Simulation summary

Formula  Space group  Method  Calculated direct gap E_g,dir [eV]
MgZn2S3  Pmn21  PBE  2.480